First-principles data

- ZnO (zinc(II) oxide), complex of Cu at the Zn position and a Zn vacancy defect (Cu_Zn–Vac_Zn), charge -1, spin 1, about Cs symmetry, nucleus: Zn with 4 O at 1.95 to 2.03 Å, 3.22 Å from the atom with the most spin, mean of 2 alike: r²SCAN on HSE06 geometries C_Q(⁶⁷Zn) 9.31 MHz, net spin within the atom's Voronoi cell 0.007 electrons